Computed values

SiMe3Cl adsorbed on bare amorphous InGaZnO4, 0.86 intact molecules per nm² / HSE06-D3//r2SCAN+rVV10 (remark: not checked against measurements; one small patch, and a learned potential made the glass; at best metastable, as a reacted form is lower in r2SCAN+rVV10) / adsorption energy (negative if bound): -1.26 eV
CH2CCH2 adsorbed on Ru(0001) / rev-vdW-DF2 (remark: this method missed its lab check) / adsorption energy E_ads (negative = bound): -2.58 eV / ΔEf [CH4(g)/H2(g) reference]: 2.12 eV